When an O atom (bonded to 1 In, 1 Ga and 1 Zn at 1.83 to 2.10 Å) in amorphous InGaZnO4 with a low mass density of 4.75 g cm⁻³ (defect-free, quenched sample 2) is calculated with DFT (r2SCAN) (remark: such values missed their lab check; a learned potential made the glass), the ¹⁷O quadrupolar coupling constant C_Q is 3.22 MHz and the asymmetry parameter η of the electric field gradient tensor is 0.75.

When an O atom (bonded to 2 In and 1 Zn at 1.89 to 2.18 Å) in a-In–Ga–Zn–O with cation ratio In:Ga:Zn = 1:3:2 (defect-free, quenched sample 1) is calculated with LAK on r²SCAN geometries (remark: such values missed their lab check; a learned potential made the glass), the ¹⁷O quadrupolar coupling constant C_Q is -1.93 MHz.

We ran LAK on r²SCAN geometries on an O atom (bonded to 2 In and 1 Ga; 1.74 Å from the defect) at an O vacancy holding two H (charge +2; as one H on metal and a hydroxyl; the missing O was bonded to 3 In; nearest metals In at 2.0 Å, In at 2.2 Å, In at 2.2 Å, Ga at 3.0 Å and Zn at 3.1 Å) in a-In–Ga–Zn–O with cation ratio In:Ga:Zn = 4:2:3 (remark: such values missed their lab check; a learned potential made the glass) and found that its ¹⁷O quadrupolar coupling constant C_Q is 3.86 MHz.

When an O atom (bonded to 1 In and 3 Zn; 2.09 Å from the defect) at interstitial H (charge -1; as H on metal; nearest metals Ga at 1.5 Å, In at 2.3 Å, Zn at 2.5 Å, Zn at 2.5 Å and Zn at 3.1 Å) in a-In–Ga–Zn–O with cation ratio In:Ga:Zn = 1:1:4 is calculated with LAK on r²SCAN geometries (remark: such values missed their lab check; a learned potential made the glass; usually not the lowest form at this charge; includes a lasting rearrangement of the glass; the sign means little, as η is near 1), the ¹⁷O quadrupolar coupling constant C_Q is 2.33 MHz.

We ran HSE06 on r²SCAN geometries on an O atom (bonded to 1 In and 3 Zn; 2.22 Å from the defect) at interstitial H (charge +1; as a hydroxyl; nearest metals Zn at 2.3 Å, Zn at 2.4 Å, Zn at 2.5 Å, Zn at 2.6 Å and Zn at 2.7 Å) in In-Zn-O in the amorphous phase (In:Zn at. ratio 1:3) (remark: such values missed their lab check; a learned potential made the glass; the sign means little, as η is near 1) and found that its ¹⁷O quadrupolar coupling constant C_Q is -3.76 MHz.

We ran DFT (r2SCAN) on an O atom (bonded to 4 In; to 5 In without the defect; 3.53 Å from the defect) at an O vacancy holding one H (charge +1; as H on metal; the missing O was bonded to 3 In and 1 Zn; nearest metals In at 2.0 Å, Zn at 2.5 Å, In at 2.6 Å, In at 2.8 Å and In at 3.0 Å) in In-Zn-O in the amorphous phase (In:Zn at. ratio 5:1) (remark: such values missed their lab check; a learned potential made the glass) and found that its ¹⁷O quadrupolar coupling constant C_Q is -1.85 MHz and its asymmetry parameter η of the electric field gradient tensor is 0.46.

When an O atom (bonded to 3 Ga; 2.47 Å from the defect) at an O vacancy holding two H (charge 0; as two H on metals; the missing O was bonded to 3 Ga; nearest metals Ga at 1.6 Å, Ga at 1.8 Å, Ga at 2.7 Å, Ga at 2.8 Å and Ga at 3.4 Å) in amorphous Ga2O3 (a-Ga2O3) is calculated with HSE06 on r²SCAN geometries (remark: such values missed their lab check; a learned potential made the glass), the ¹⁷O quadrupolar coupling constant C_Q is 5.84 MHz.

We ran DFT (r2SCAN) on an O atom (bonded to 1 In, 1 Ga and 1 Zn; 2.04 Å from the defect) at interstitial H (charge -1; as a hydroxyl; nearest metals In at 2.5 Å, In at 2.7 Å, Zn at 2.7 Å, In at 2.8 Å and Ga at 3.0 Å) in a-In–Ga–Zn–O with cation ratio In:Ga:Zn = 2:1:1 (remark: such values missed their lab check; a learned potential made the glass; metals trap two of the electrons, and in HSE06 such forms are almost never as stable as charge +1; includes a lasting rearrangement of the glass) and found that its ¹⁷O quadrupolar coupling constant C_Q is 4.09 MHz and its asymmetry parameter η of the electric field gradient tensor is 0.50.

When an O atom (bonded to 1 Ga and 3 Zn at 1.88 to 2.16 Å) in a-In–Ga–Zn–O with cation ratio In:Ga:Zn = 1:3:6 (defect-free, quenched sample 2) is calculated with HSE06 on r²SCAN geometries (remark: such values missed their lab check; a learned potential made the glass; the sign means little, as η is near 1), the ¹⁷O quadrupolar coupling constant C_Q is -2.12 MHz.

When an O atom (bonded to 3 In at 2.06 to 2.15 Å) in a-In–Ga–Zn–O with cation ratio In:Ga:Zn = 10:1:1 (defect-free, quenched sample 3) is calculated with LAK on r²SCAN geometries (remark: such values missed their lab check; a learned potential made the glass), the ¹⁷O quadrupolar coupling constant C_Q is 4.07 MHz.

When an O atom (bonded to 1 Ga and 2 Zn; 3.29 Å from the defect) at interstitial H (charge +1; as a hydroxyl; nearest metals Zn at 2.4 Å, Zn at 2.5 Å, In at 2.5 Å, Zn at 2.5 Å and Ga at 2.6 Å) in a-In–Ga–Zn–O with cation ratio In:Ga:Zn = 5:1:6 is calculated with HSE06 on r²SCAN geometries (remark: such values missed their lab check; a learned potential made the glass), the ¹⁷O quadrupolar coupling constant C_Q is 3.86 MHz.

We ran DFT (r2SCAN) on an O atom (bonded to 1 In and 2 Zn; 3.82 Å from the defect) at an O vacancy holding two H (charge +2; as one H on metal and a hydroxyl; the missing O was bonded to 4 In; nearest metals In at 1.9 Å, In at 2.2 Å, In at 2.3 Å, In at 2.3 Å and Zn at 3.5 Å) in amorphous In-Zn oxide (In:Zn = 1:1) (remark: such values missed their lab check; a learned potential made the glass) and found that its ¹⁷O quadrupolar coupling constant C_Q is 3.05 MHz and its asymmetry parameter η of the electric field gradient tensor is 0.47.